Calculated properties

compound & symmetry & functional & total magnetic moment per atom [μB/atom] \\
\hline
Cs2Zn2CrTe4 & C2/m & r2SCAN+rVV10 & 0.00 \\
trigonal CeCrSbO$_{6}$ & P$\bar{3}$1c & r2SCAN+U & 0.00 \\
Mg2Zr2Zn & I4/mmm & DFT (r2SCAN) & 0.00 \\
tetragonal Hf-Ni-Rh-Zn compound HfNiRh$_{4}$Zn$_{2}$ & P4/mmm & DFT (r2SCAN) & 0.28 \\
monoclinic Ba$_{2}$Mn$_{5}$Ge$_{4}$ (barium manganese germanide) & C2/m & DFT (r2SCAN) & 0.32 \\
rhombohedral VSiF$_{6}$ & R$\bar{3}$ & r2SCAN+U & 0.38 \\
monoclinic Rb$_{3}$Ba$_{2}$CeO$_{6}$ (rubidium barium cerium oxide) & C2/m & DFT (r2SCAN) & 0.08 \\
K5VI8 & Cmmm & r2SCAN+U+rVV10 & 0.14 \\
monoclinic AgRuO$_{4}$F & C2/m & DFT (r2SCAN) & 0.00 \\
tetragonal ZrTi$_{2}$InC (zirconium titanium indium carbide) & P4/mmm & DFT (r2SCAN) & 0.21 \\
trigonal FrGdMo$_{2}$O$_{8}$ (francium gadolinium molybdenum oxide) & P$\bar{3}$m1 & r2SCAN+U & 0.58 \\
tetragonal Zr$_{2}$Se (zirconium selenide) & P4/nmm & DFT (r2SCAN) & 0.13 \\